DFT results

monoclinic ordered PbMg0.5Cd0.5SnSe3 [C2], -1% isotropic strain within the (010) plane by r2SCAN meta-GGA -> cell volume per atom 26.1 Å3/atom
tetragonal NpSbSe [P4/nmm] by DFT (PBEsol) -> cell volume per atom 23.7 Å3/atom
tetragonal strontium hafnium selenide (Sr3Hf2Se7) [I4/mmm] by HSE06 hybrid DFT -> cell volume per atom 28.5 Å3/atom
trigonal Sb4TeSe3Br4 [P3m1] by rVV10 -> cell volume per atom 31.5 Å3/atom
TiZrNiSi3 [Amm2] by MACE-MPA-0 (machine-learned potential) -> cell volume per atom 15.3 Å3/atom
CrB-type scandium monosilicide, +2% isotropic strain within the (100) plane by PET-OMAD-S (machine-learned potential) -> cell volume per atom 18.1 Å3/atom
Ir3Sn4 [R-3m] by MACE-MPA-0 (machine-learned potential) -> cell volume per atom 20.6 Å3/atom
RuCo3Rh [R3m] by DFT (PBEsol) -> cell volume per atom 11.8 Å3/atom